Within r²SCAN, the (101) facet of stannite Cu2ZnGeS4 (space group I-42m, tetragonal) (top layer half a plane of Zn, then S) is found to have a mean surface energy of 0.65 J/m² and a mean tensile surface stress averaged over directions of -0.3 N/m.